DFT results

| Formula | Symmetry | Method | Remark | Result |
|---|---|---|---|---|
| CuRuNbMo | P2/m | r²SCAN+rVV10 | - | volume 14.5 Å³ per atom |
| Fe4SbAs | Imma | r2SCAN meta-GGA | - | density of states within about 0.4 eV of the Fermi level 0.497 states/eV per atom; spin polarisation near the Fermi level -28.22 %; largest spin moment on one atom 2.990 μB |
| LaPbS2F | P4/nmm | DFT (PBEsol) | - | formation energy -1.80 eV per atom |
| SnPtScLi | F-43m | DFT (PBEsol) | without LO-TO splitting | highest zone-center phonon 365 cm⁻¹ |